DFT results

* (101)-oriented alpha-cristobalite SiO2 with 4.9 Q3 Si-OH surface sites per nm², band of the Si-O stretch of O bonded to Mg and Si (one mode per cell) at the reacting site after the step Mg-O-H* + HfCl4 → Mg-O-HfCl3* + HCl (earlier: MgCp2 binds at O-H and loses Cp as CpH, then H2O replaces the grafted group's Cp with OH, releasing CpH), 1.6 nm² cell: PBEsol (remark: not checked against measurements; the product may have lower forms; rough, from few k-points) total in-plane IR intensity per cell (both components added) 250 km/mol